Calculated properties

1. PbTe3 (110) (P4/mmm), PbTe3 termination above PbTe3: r2SCAN+rVV10 outward displacement of the outermost Pb atoms relative to the slab centre -0.11 Å
2. Al2BaO14P4 (P-1), C replacing O (C_O), 2i Wyckoff site with reduced coordinates (0.23, 0.64, 0.98): r2SCAN with HSE06 band edges emission FWHM at 300 K for electron capture in charge state +1 0.90 eV